A 2D sheet of GeP was studied in SCAN, where its electron affinity equals 4.45 eV.
Within vdW-DF2, the (010) face of monoclinic K2O5S2 (P2_1/m) (9.2 Å film) is found to have an electron affinity of 3.06 eV.
The (010) surface of NaSnF2Br (P21/m) (8.1 Å film) was studied in LDA, where its electron affinity equals 2.64 eV.
A 2D sheet of monoclinic I4MoOTl (C2) (2 layers) was studied in HSE06 (remark: not the ground state), where its electron affinity equals 4.95 eV.
The (100) face of orthorhombic Cd2OSe (Cmc2_1) (9.3 Å film) was studied in r2SCAN+D3(BJ)-ATM, where its electron affinity equals 4.63 eV.
Within r2SCAN+rVV10, a sheet of Zr2Pt3Se10 (C2/m) (1 layer) is found to have an electron affinity of 4.64 eV.
Within LDA, a 2D sheet of Ga2In2S3Te3 (remark: doubtful) is found to have an electron affinity of 5.03 eV.
Within HISS, the (001) face of monoclinic Ga4O8Si (C2/m) (15.1 Å film) is found to have an electron affinity of 4.57 eV.